Calculated properties

With HSE06, we obtain for the (001) surface of PtP2S6 in C2 (ending in 3 S over P, from the bulk band edges) an electron affinity of 4.83 eV. With HSE06, we obtain for a PbBi4Te7(0001) slab in P-3m1 (outermost layer Te, subsurface Bi, Te and Pb, from the bulk band edges) an electron affinity of 4.41 eV. With r²SCAN, we obtain for a Bi6MgO8(SO4)2(100) slab in C2 (outermost layer O, subsurface O, from the bulk band edges) an electron affinity of 2.45 eV. Calculations on an YSc5N6(111) slab in C2/m (outermost layer Sc2N2, subsurface Sc2N2, from the bulk band edges) with HSE06 yield an electron affinity of 3.26 eV.